Computed values

Task: estimate the DFT-LDA result for a neutral sulfur monovacancy (VS) in O3-type sodium chromium disulfide (28-atom simulation cell).
Answer: total magnetic moment per cell 21 Bohr magnetons and maximum site-projected spin moment 2.911 Bohr magnetons

Task: estimate the GGA-PBEsol result for a 2D slab of MgCdICl3.
Answer: conduction band minimum below the vacuum level 3.59 eV

Task: estimate the rSCAN result for a 2D slab of rhombohedral ScGeSbTe4 (R3m) (1 ML) (remark: doubtful: it includes the strain energy of another functional's geometry).
Answer: ΔH_f -0.32 eV atom⁻¹

Task: estimate the HSE06 hybrid DFT result for a (110) slab of CuCl (copper(I) chloride) (slab thickness of about 9 Å).
Answer: calculated bandgap energy 2.75 eV

Q: What does GGA-PBEsol give for monoclinic TiWNi4 (C2/m)?
A: The shortest nearest-neighbor distance is 2.511 Å.

Task: estimate the GGA-PBEsol result for Au substituting for Ni in NiAl (R-3m) (under +1.6% of biaxial strain in the (0001) plane ({111} on the underlying cubic axes), 1 in 16) (remark: doubtful: it includes the strain energy of another functional's geometry).
Answer: substitution energy E_sub 0.18 eV

Task: estimate the GGA-PBEsol result for hexagonal TaCrN2 (P-6m2).
Answer: lattice parameter a 2.837 Å, lattice constant c 5.409 Å, mass density 11.49 g/cm^3, avg. NN distance r_NN 2.099 Å and average distance between Cr and its 6 nearest neighbours 2.073 Å

Task: estimate the optB88-vdW result for the (101) surface plane of tetragonal SrNi2Ge2 (I4/mmm) (film 3.8 angstroms in thickness).
Answer: E_vac − E_F 4.51 eV

Q: What does GGA-PBEsol give for orthorhombic Pb2HfTiO6 (Pmm2)?
A: The lattice parameter a is 4.024 Å, the cell parameter along the b axis is 7.945 Å and the lattice constant c is 4.202 Å.

Task: estimate the revPBE result for the (11-20) surface plane of trigonal InScNBi (P3m1) (film 5.3 angstroms in thickness) (remark: doubtful: it includes the strain energy of another functional's geometry).
Answer: surface energy σ -0.22 J/m²

Q: What does GGA-PBE give for the (10-10) surface plane of trigonal Hf3CN2 (P-3m1) (film 8.3 angstroms in thickness)?
A: The DOS within ~0.2 eV of E_F is 0.345 states/eV per atom.

Q: What does PET-OMat-S (machine-learned potential) give for orthorhombic Mn2CuSn (Ama2)?
A: The compression modulus is 67 GPa.